First-principles data

At the PBEsol+SOC level, Br substituting for N in rock-salt ThN [Fm-3m] (1 in 16) (remark: doubtful: it includes the strain energy of another functional's geometry) shows an energy of substitution of 2.86 eV. According to DFT-PBEsol, substitutional Co on the Ni site (site 5 of 8) in ordered Ni2Ge0.25Si0.75 [Pm, no. 6] (on 1 of 16 sublattice sites) has an energy of substitution of 0.05 eV. According to PET-OMat-S (machine-learned potential), substitutional Cd on the Hg site in Ti3Hg [Pm-3m, no. 221] (on 1 of 8 sublattice sites) has an energy of substitution of 0.34 eV. According to PBE+D3(BJ), substitutional Sb on the Se site (site 3 of 4) in ZrHf2S2Se4 [P3m1, no. 156] (on 1 of 16 sublattice sites) has an energy of substitution of 2.39 eV. At the DFT-PBEsol level, substitutional Pb on the Bi site (site 2 of 2) in a sheet of InBi2SbTe6 (on 1 of 4 sublattice sites) (remark: doubtful) shows an energy of substitution of 0.31 eV. According to PET-OMat-S (machine-learned potential), substitutional Fe on the Al site (site 1 of 3) in Al6Zn [R-3m, no. 166] (on 1 of 24 sublattice sites) has an energy of substitution of -0.20 eV. According to DFT-PBEsol, substitutional C on the O site in η-carbide-type Pd2Zr4O (on 1 of 4 sublattice sites) has an energy of substitution of 3.31 eV. At the DFT-PBEsol level, substitutional Al on the Ga site in ordered In0.75Ga0.25Te [I-42m, no. 121] (on 1 of 4 sublattice sites) shows an energy of substitution of -0.32 eV. At the DFT (r2SCAN) level, substitutional W on the Nb site in NbTi2N3 [I4/mmm, no. 139] (on 1 of 5 sublattice sites) shows an energy of substitution of 2.32 eV. According to DFT-PBEsol, substitutional In on the Cd site in spinel cadmium chromite [Fd-3m, no. 227] (on 1 of 4 sublattice sites) has an energy of substitution of 0.46 eV. At the SevenNet-0 (machine-learned potential) level, substitutional Si on the Sb site (3-fold site) in Sb2SSeI2 [Pmn21, no. 31] (on 1 of 8 sublattice sites) (remark: doubtful: it includes the strain energy of another functional's geometry) shows an energy of substitution of 0.34 eV. At the DFT-PBE level, substitutional Ga on the In site (4-fold site) in In2CS [R3m, no. 160] (on 1 of 26 sublattice sites) shows an energy of substitution of -0.50 eV. At the DFT-PBE level, substitutional Bi on the Pt site in a sheet of platinum ditelluride (PtTe2) (on 1 of 12 sublattice sites) shows an energy of substitution of 1.56 eV. At the DFT-PBE level, Sn substituting for Al (site 2 of 2) in Ga5Al2PAs6 [Cm] (1 in 6) shows an energy of substitution of 1.62 eV. According to RPBE, substitutional As on the O site in scandia (Sc2O3) [R-3c, no. 167] (on 1 of 24 sublattice sites) (remark: doubtful: it includes the strain energy of another functional's geometry) has an energy of substitution of 8.17 eV. According to SevenNet-0 (machine-learned potential), substitutional Al on the Si site (site 1 of 2) in ordered Hf0.5Zr0.5SiO4 [I-4m2, no. 119] (on 1 of 6 sublattice sites) has an energy of substitution of 2.23 eV. According to LAK, substitutional S on the P site (site 2 of 2) in Ti2P [P31m, no. 157] (on 1 of 9 sublattice sites) (remark: doubtful: it includes the strain energy of another functional's geometry) has an energy of substitution of 0.52 eV. At the MACE-MPA-0 (machine-learned potential) level, substitutional In on the Cd site in ordered Cd0.5Zn0.5S [P-4m2, no. 115] ((001)-oriented, in-plane biaxial strain of -1.5%, 1 of 8 sites doped) shows an energy of substitution of 0.49 eV. At the DFT (LDA) level, substitutional Cd on the Li site in ilmenite-type LN [R-3, no. 148] (on 1 of 8 sublattice sites) (remark: doubtful: it includes the strain energy of another functional's geometry) shows an energy of substitution of 3.64 eV. According to DFT (r2SCAN), Sb substituting for Hf in HfGeO4 [C2/c] (1 in 4) (remark: doubtful: it includes the strain energy of another functional's geometry) has an energy of substitution of 8.82 eV. At the DFT-PBE level, substitutional Pb on the Bi site in BiNiLu [I-4m2, no. 119] ((001)-oriented, in-plane biaxial strain of -1%, 1 of 8 sites doped) (remark: doubtful: it includes the strain energy of another functional's geometry) shows an energy of substitution of 0.52 eV. At the DFT-PBE level, substitutional Nb on the Zr site in tetragonal zirconium dioxide (on 1 of 8 sublattice sites) (remark: doubtful: it includes the strain energy of another functional's geometry) shows an energy of substitution of 3.35 eV. According to PET-OMAD-S (machine-learned potential), Sb substituting for Ge (site 2 of 2) in GeSi5 [P3m1] (1 in 6) has an energy of substitution of 0.85 eV. At the SevenNet-0+D3(BJ) (machine-learned potential) level, substitutional In on the Sn site in SnTiS4 [P3m1, no. 156] (on 1 of 4 sublattice sites) shows an energy of substitution of 0.29 eV.